Calculated properties

We ran rev-vdW-DF2 on an adsorbed Al3 cluster on fully H-capped 4H-SiC(0001) (one Si–H bond per top-layer Si) (unreacted on the surface) (remark: the same calculation in r2SCAN+rVV10 missed its lab check; the flat form isn't level) and found that its energy of the heaped or upright form less the flat-lying form is -0.03 eV. We ran RPBE on a 5-atom Cu cluster on TiN(111), with a full layer of O in the places of the next N (unreacted with the surface) (remark: the same calculation in r2SCAN+rVV10 missed its lab check; an idealized termination; the flat form isn't level) and found that its energy of the heaped or upright form less the flat-lying form is -0.34 eV. When Cu6 cluster adsorbed on clean alpha-Al2O3(0001) (unreacted on the surface) is calculated with HSE06+D3(BJ)//r2SCAN+rVV10 (remark: the same calculation in r2SCAN+rVV10 missed its lab check; the flat form isn't level), the energy of the heaped or upright form less the flat-lying form is 0.25 eV. When a supported Co_2 cluster on the θ-TaN(0001) surface with a complete NH layer in the next N positions (unreacted on the surface) is calculated with RPBE (remark: the same calculation in r2SCAN+rVV10 missed its lab check; rests on an intact structure that is metastable against reacting with the surface; an idealized termination), the energy of the heaped or upright form less the flat-lying form is -0.93 eV. We ran r2SCAN+rVV10 on a supported Ta_5 cluster on bare GaN(10-10) (unreacted on the surface) (remark: this method missed its lab check; a larger cell may hold a lower, longer shape; rests on an intact structure that is metastable against reacting with the surface) and found that its energy of the heaped or upright form less the flat-lying form is 0.72 eV. When a cluster of 2 Cu atoms on a WSe2 monolayer (unreacted on the surface) is calculated with HSE06+D3(BJ)//r2SCAN+rVV10 (remark: the same calculation in r2SCAN+rVV10 missed its lab check), the energy of the heaped or upright form less the flat-lying form is -0.09 eV. When Bi cluster with 3 atoms on H-covered Si(111), at one H per top Si atom (unreacted on the surface) is calculated with DFT (PBEsol) (remark: the same calculation in r2SCAN+rVV10 missed its lab check), the energy of the heaped or upright form less the flat-lying form is 0.04 eV. When a 5-atom Ag cluster on α-cristobalite SiO2(101) with 4.9 single silanols per nm² (unreacted with the surface) is calculated with DFT (PBEsol) (remark: the same calculation in r2SCAN+rVV10 missed its lab check; the flat form isn't level), the energy of the heaped or upright form less the flat-lying form is 0.00 eV. When a supported Au_6 cluster on bare GaAs(110) (unreacted on the surface) is calculated with rev-vdW-DF2 (remark: the same calculation in r2SCAN+rVV10 missed its lab check; the flat form isn't level), the energy of the heaped or upright form less the flat-lying form is 0.22 eV. We ran RPBE on a 3-atom Pt cluster on bare WC(0001), ending in W (unreacted with the surface) (remark: the same calculation in r2SCAN+rVV10 missed its lab check) and found that its energy of the heaped or upright form less the flat-lying form is 2.17 eV. When a 5-atom Nb cluster on Ru(0001) (unreacted with the surface) is calculated with RPBE (remark: the same calculation in r2SCAN+rVV10 missed its lab check), the energy of the heaped or upright form less the flat-lying form is 1.37 eV. We ran r2SCAN+rVV10 on a 4-atom In cluster on Mo(110) (unreacted with the surface) (remark: this method missed its lab check; a larger cell may hold a lower, longer shape) and found that its energy of the heaped or upright form less the flat-lying form is 1.21 eV.